DFT results

[r²SCAN on r²SCAN+rVV10 geometries] bare β-Ga₂O₃ (010) surface, surface Ga atom (bonded to 3 O, and to Cl of the adsorbate; 0.2 Å below the adsorbate-free surface's top heavy atom) beside reacted AlMe2Cl (split into CH3AlCl (on Ga and O) and CH3 (on Ga)), coverage = 0.73/nm2 (remark: the surface is metastable, as it has a lower form; other products may be lower): Bader charge of Ga (ground state) = 1.82 e, Bader charge of Ga (with the core hole, counting its charge) = 2.19 e
[DFT (r2SCAN)] cubic GaP, Te_P–V_P pair, charge 0, atom: Ga with 2 P at 2.40 Å, 1 Ga at 2.61 Å and 1 Te at 2.99 Å, 1.9 Å from the defect: Bader charge of Ga (ground state) = 0.50 e, change in the Bader charge of Ga (from the perfect crystal) = -0.30 e
[DFT (r2SCAN)] MoN (Pnma), Ga hopping between interstitial positions, b < c < a: Bader charge of Ga (at the transition state) = 0.69 e, magnetic moment of Ga (at the transition state) = 0 μB, relaxation volume (at the transition state) = 21.4 Å³, shortest Ga-N distance (at the transition state) = 1.78 Å, shortest Ga-Mo distance (at the transition state) = 2.26 Å
[DFT (r2SCAN)] AlN₂Ti (I4₁/amd), Gaᵢ, chemically ordered alloy: Bader charge of Ga = 0.55 e, magnetic moment of Ga = 0 μB, relaxation volume = 23.6 Å³, shortest Ga-N distance = 1.87 Å, shortest Ga-Al distance = 2.09 Å, shortest Ga-Ti distance = 2.42 Å
[DFT (r2SCAN)] hexagonal GaN, P_N–Beᵢ pair, charge +2, atom: Ga with 3 N at 1.89 to 2.03 Å, 1 P at 2.20 Å and 1 Be at 2.59 Å, 2.2 Å from the defect: Bader charge of Ga (ground state) = 1.41 e, change in the Bader charge of Ga (from the perfect crystal) = -0.20 e
[r²SCAN on r²SCAN+rVV10 geometries] bare GaAs(110), surface Ga atom (bonded to 3 As, and to C of the adsorbate; 0.1 Å below the adsorbate-free surface's top heavy atom) beside reacted GaEt3 (split into C4H10Ga (on As) and C2H5 (on Ga)), coverage 0.74 per nm² (remark: other products may be lower): Bader charge of Ga (ground state) = 0.88 e, Bader charge of Ga (with the core hole, counting its charge) = 0.87 e
[r²SCAN on r²SCAN+rVV10 geometries] bare In0.5Ga0.5As(110), surface Ga atom (bonded to 3 As, and to F of the adsorbate; 0.5 Å below the adsorbate-free surface's top heavy atom) beside reacted SF6 (split into F3S (with no bond to the surface), F (on In), F (on As) and F (on Ga)), coverage 0.69 per nm² (remark: the alloy is an ordered stand-in; other products may be lower): Bader charge of Ga (ground state) = 0.98 e, Bader charge of Ga (with the core hole, counting its charge) = 0.97 e
[DFT (r2SCAN)] Ga atom inserted into amorphous La₂O₃, charge +3 e, most stable site in each amorphous cell, cell-averaged (remark: a learned potential made the glass): Bader charge of Ga = 1.85 e, net spin moment = 0.0 μB